crystal	symmetry	system	theory	result	measured
ZrMo2O8 (zirconium molybdate)	P-3m1	-	r2SCAN+rVV10	volumetric mass density 4.07 g/cm^3; energy relative to competing phases 33 meV/atom; cohesive energy (E_coh) 6.24 eV/atom	ZrMo2O8 (monoclinic, C2/c): density = 4.771 g/cm³ (powder, X-ray density, X-ray diffraction)
Nd6P4Te	Cmcm	-	r²SCAN	volumetric mass density 6.03 g/cm^3; energy relative to competing phases 10 meV/atom; N(EF) 0.38 per eV per atom	-
CsHoZnSe3	Cmcm	-	HSE	volumetric mass density 5.43 g/cm^3; energy relative to competing phases -34 meV/atom	density = 5.604 g/cm³ (orthorhombic, 153 K, X-ray density from lattice parameters)
AuGa	P21/m	-	r²SCAN	volumetric mass density 12.47 g/cm^3; energy relative to competing phases 18 meV/atom; cohesive energy (E_coh) 3.33 eV/atom; N(EF) 0.24 per eV per atom	-
Ti8O15	P-1	-	r²SCAN	volumetric mass density 4.28 g/cm^3; energy relative to competing phases 3 meV/atom; cohesive energy (E_coh) 6.78 eV/atom; N(EF) 0.23 per eV per atom	-
La3NbSb5	P63/mcm	-	r2SCAN+rVV10	volumetric mass density 7.47 g/cm^3; energy relative to competing phases 42 meV/atom; cohesive energy (E_coh) 4.80 eV/atom; N(EF) 0.43 per eV per atom	-
CaH	R-3m	-	rev-vdW-DF2	volumetric mass density 1.70 g/cm^3; energy relative to competing phases 63 meV/atom; N(EF) 0.33 per eV per atom	-
CuSi15B8P8	C2	-	r²SCAN	volumetric mass density 2.80 g/cm^3; energy relative to competing phases 116 meV/atom; cohesive energy (E_coh) 4.83 eV/atom; N(EF) 0.12 per eV per atom	-
Zn2Ni9O13	C2/m	-	r²SCAN	volumetric mass density 6.56 g/cm^3; energy relative to competing phases 81 meV/atom; cohesive energy (E_coh) 4.56 eV/atom; N(EF) 0.26 per eV per atom	-
Rb4ThO4	C2/m	-	r²SCAN	volumetric mass density 5.11 g/cm^3; energy relative to competing phases 15 meV/atom; cohesive energy (E_coh) 4.41 eV/atom	-
Fe5Al3B2	P4/mbm	-	r²SCAN	volumetric mass density 5.90 g/cm^3; energy relative to competing phases 114 meV/atom; cohesive energy (E_coh) 4.81 eV/atom; N(EF) 0.43 per eV per atom	-
GeSe3	P21/m	-	r2SCAN+rVV10	volumetric mass density 5.20 g/cm^3; energy relative to competing phases 173 meV/atom; cohesive energy (E_coh) 3.09 eV/atom	GeSe3 (amorphous): density = 4.355 g/cm³ (293 K)
Ba24Pt3Ti20GeO72	P3m1	-	r²SCAN	volumetric mass density 6.31 g/cm^3; energy relative to competing phases 4 meV/atom; cohesive energy (E_coh) 6.23 eV/atom	-
In11RhMo12O48	Cmmm	-	r2SCAN+U	volumetric mass density 6.34 g/cm^3; energy relative to competing phases 8 meV/atom	-
W31Ru	Fm-3m	spin-restricted	r²SCAN	volumetric mass density 19.00 g/cm^3; cohesive energy (E_coh) 7.89 eV/atom; N(EF) 0.573 per eV per atom	-
ordered Zr0.75Ti0.25N	R-3m	-	GGA-PBEsol	volumetric mass density 7.01 g/cm^3; N(EF) 0.34 per eV per atom	-
BeIn32As28P4	R3m	spin-restricted	r2SCAN+rVV10	volumetric mass density 5.50 g/cm^3; cohesive energy (E_coh) 3.21 eV/atom; N(EF) 0.012 per eV per atom	-
Ti3Bi	Cmcm	-	r²SCAN	volumetric mass density 7.78 g/cm^3; cohesive energy (E_coh) 4.24 eV/atom; N(EF) 0.89 per eV per atom	-
Aurivillius-phase Bi2W2O9	Pbcn	-	r²SCAN	volumetric mass density 8.73 g/cm^3; energy relative to competing phases -4 meV/atom; cohesive energy (E_coh) 5.54 eV/atom	-
OsMo17N36	Cm	-	r²SCAN	volumetric mass density 7.56 g/cm^3; energy relative to competing phases 97 meV/atom; cohesive energy (E_coh) 5.43 eV/atom	-
WIn31P32	P-43m	-	r2SCAN+rVV10	volumetric mass density 4.85 g/cm^3; energy relative to competing phases 46 meV/atom; cohesive energy (E_coh) 3.50 eV/atom; N(EF) 0.00 per eV per atom	-
L21 Co2NbGa	-	-	r2SCAN+rVV10	volumetric mass density 9.04 g/cm^3; energy relative to competing phases -109 meV/atom; cohesive energy (E_coh) 5.30 eV/atom; N(EF) 0.20 per eV per atom	-
Ta24B6OTe47	Pm	spin-restricted	r2SCAN+rVV10	volumetric mass density 8.47 g/cm^3; cohesive energy (E_coh) 5.11 eV/atom; N(EF) 0.233 per eV per atom	-
Hf4AlN2	Cmcm	-	r²SCAN	volumetric mass density 12.07 g/cm^3; energy relative to competing phases 71 meV/atom; cohesive energy (E_coh) 6.74 eV/atom; N(EF) 0.35 per eV per atom	-